Computed values

Within HSE06, AuGaY$_{2}$ (Amm2, orthorhombic) (remark: doubtful: the cell and its end members may not have kept one structure) is found to have an alloy formation enthalpy from the Cmcm parent compounds YGa and YAu of 22.34 meV per atom.